When Bi4PdRh (space group P2/m) is calculated with WC (remark: doubtful: it includes the strain energy of another functional's geometry), the ΔE_mix vs. I4/mmm Bi2Pd and I4/mmm Bi2Rh is -16.43 meV atom⁻¹.